r2SCAN-D4//ωB97X-D3(BJ) predicts that the electron-attachment-induced cleavage of vapor-phase C$_2$HCl$_3$ into neutral CHClCCl and the atomic chlorine anion (parent molecule: trichloroethylene) (remark: not checked against measurements) has a thermochemical threshold energy at 0 K of 0.09 eV.
PBEsol on r2SCAN+rVV10 geometries predicts that Ga-doped anatase TiO$_2$ (3 Ga substituting for Ti and 1 interstitial Ga per 16 formula units) (stress-free P1 structure, lowest-energy arrangement identified, parent anatase axes, a ≤ b) (remark: not checked against measurements) has a mean Born effective charge of O along a of -2.92 e, a mean Born effective charge of O along b of -2.91 e and a mean Born effective charge of O along c of -2.64 e.
rev-vdW-DF2 gives the band of the O-H stretch of weakly hydrogen-bonded OH bonded to Si (one mode per cell) at the reacting site before the step O-H* + RuCp2 → O-Ru(C5H5)* + CpH on OH-terminated α-cristobalite SiO$_2$(101) with 4.9 single Si-OH groups per nm² (lateral cell size 1.6 nm²) (remark: such values missed their lab check in r2SCAN+rVV10) a harmonic wavenumber of 3540 cm-1.
DLPNO-CCSD(T)/CBS//B3LYP-D4 plus ωB97M-V/SMD solvation gives the acid-assisted hydrolytic rupture of the Si–Br bond in Si(SiH$_3$)$_3$–Br (a cluster mimicking halogen-etched silicon) by the H$_3$O⁺ ion in aqueous media (associative attack at 1 molar etchant, with 3 more water molecules included explicitly) (remark: this method missed its lab check; probably too high, as the hydronium must stay beside the bond) a Gibbs energy of the intermediate relative to the separated reactants (adduct, 25 °C) of 70.0 kJ/mol and a Gibbs energy of the product complex relative to the separated reactants (25 °C) of 71.9 kJ/mol.
DFT (LDA) gives rutile-structured TiO$_2$ with 4 indium substituted for titanium and 2 missing oxygen atoms per 8 formula units (lowest arrangement found, stress-free, space group Imma, the ideal rutile cell's axes a ≤ b) (remark: not checked against measurements; the rutile cell is probably only metastable) a lattice constant a of 4.697 Å, a lattice constant b of 4.697 Å, a lattice constant c of 3.160 Å, a volume per formula unit of 34.74 Å³ and a largest deviation of a cell angle from 90° of 4.9 degrees.
harmonic transition-state theory on rev-vdW-DF2 predicts that the reaction H2* → 2 H* on Ru(0001) precovered with 1.9 PhEt per nm² (1.59 nm² cell, PhEt: ethylbenzene) (remark: this method missed its lab check on clean surfaces' barriers) has a log10 of the backward rate constant in s⁻¹ (300 °C, per site at unit coverages) of 7.0 and a log10 of the reaction probability per collision from the gas (300 °C, if the layer doesn't block it) of 0.0.
HSEsol predicts that a Va$_\text{In}$ center in InGaZnO$_4$ (IGZO) (space group P2/m, monoclinic) (chemically ordered cations, lowest-energy relaxed structure in each charge state) (remark: the supercell may bias an open shell's anisotropy; not checked against measurements) has a slope of the formation energy with tensile biaxial strain in the (001) plane (charge -2, Fermi level at the valence band top) of -42 meV/% and a slope of the formation energy with tensile strain under uniaxial stress along [100] (charge -2, Fermi level at the valence band top) of 8 meV/%.
RPBE on r2SCAN geometries gives silver in place of an tungsten atom in amorphous WN (average over sites) (remark: not checked against measurements; a learned potential made the glass; some hops differ from the host atom's; only 2 sites gave a value; sites were chosen for an easy hop of the host's atom) an activation energy of the vacancy hop relative to W's own (barrier difference less binding) of -1.03 eV.
B2GP-PLYP-D3(BJ)//ωB97X-D3(BJ) gives gaseous AsH2(NHMe) (name: (methylamino)arsine) (remark: not checked against measurements) a vertical ionization energy of 9.14 eV and an adiabatic ionization energy of 8.20 eV.
RPBE gives a Si dangling bond back-bonded to three O atoms near the SiO$_2$/Si(001) interface (3.1 Å into the amorphous SiO2 from interface 1, total charge 0, reaction: Si• + H2 → Si-H + H) (remark: one path at one site in one model; an end point may not be fully relaxed; the same calculation in HSE06 missed its lab check) an energy of the initial state relative to the neutral dangling bond alone and H2 in the gas of 0.06 eV, an energy of the transition state relative to the neutral dangling bond alone and H2 in the gas of 0.62 eV and a reaction energy from separated reactants to separated products of 0.46 eV.
RPBE//rev-vdW-DF2 gives an adlayer of CN on Si-terminated IrSi(011) (axes b < a < c) (1.57 nm² cell) (remark: not checked against measurements; the surface itself rearranges; lies above a mixture of thinner and denser layers in rev-vdW-DF2) a mean formation energy per adsorbate (8.9 per nm², against CH4(g), NH3(g) and H2(g)) of 3.18 eV.
ωB97X-D3(BJ) predicts that the gas-phase addition MoO2Br2 + SiH4 → MoO(SiH3)(OH)Br2 has a Hirshfeld charge on the Mo in the first reactant of 0.83 e, a H-Si distance (reacting bond in the second reactant) of 1.48 Å and a H-Si Mayer bond order (reacting bond in the second reactant) of 0.96.
DFT-PBEsol gives interstitial O at the metastable form of the coincidence interface of C54 TiSi2(001) with N-terminated TiN(111) (solute coverage of one atom per 1.38 nm², surface unit cells matched 7:19, relative rotation 4.2°, -3.1% and -3.6% strain on TiN, a < b < c setting) (remark: the same calculation in r2SCAN missed its lab check; an idealized interface, with no sites tried inside the TiN; the clean interface may be only metastable; the fracture surfaces are metastable; the conductor would break within itself first) a Rice-Wang change in the work of separation per solute atom (negative if embrittling) (solute on the TiSi2 fracture surface) of -2.55 eV.
DFT-r2SCAN predicts that an O atom (bonded to 1 In, 2 Ga and 1 Zn; 2.97 Å from the defect) at an O vacancy (charge +2; the missing O was bonded to 1 In and 3 Zn; nearest metals In at 1.6 Å, Zn at 2.5 Å, Zn at 2.5 Å, Zn at 2.7 Å and Ga at 3.0 Å) in amorphous In-Ga-Zn oxide (In:Ga:Zn = 1:1:4) (remark: not checked against measurements; a learned potential made the glass; without the cell's charged background, about 0.2 eV higher per unit of positive charge; with the core hole its sign may differ) has an initial-state O 1s binding-energy shift (relative to its element's mean in the defect-free film) of 0.50 eV and an initial-state O 1s binding-energy shift (relative to the same atom without the defect) of 0.23 eV.
r2SCAN+rVV10 gives a Si dangling bond (backed by two Si and one Ge, a model of the Pb1 centre) near the interface of SiO$_2$ on pseudomorphic Si$_{0.75}$Ge$_{0.25}$(001) with the in-plane lattice constant of Si (1.0 Å into the Si0.75Ge0.25 from interface 1, total charge 0, reaction: Si-H + HF → Si-F + H2) (remark: one path at one site in one model; the reactants have a lower arrangement; not checked against measurements) a forward barrier of 1.51 eV.
ωB97M-V/SMD//B3LYP-D4 gives the aqueous cleavage of the Si-Si bond of SiH2(OH)-SiH2BH3⁻ (a cluster model of boron-doped silicon) by HF2⁻ (associative attack at 1 molar etchant, with 3 more water molecules included explicitly) (remark: this method missed its lab check; continuum solvation is poor at so high a charge) an electronic energy of the reactant complex relative to the separated reactants of -38.0 kJ/mol, an electronic energy of the intermediate relative to the separated reactants (adduct) of -9.0 kJ/mol, an electronic energy of the second transition state relative to the separated reactants (Si-Si breaks and 2 H transfers) of 72.1 kJ/mol and an electronic energy of the product complex relative to the separated reactants of -170.2 kJ/mol.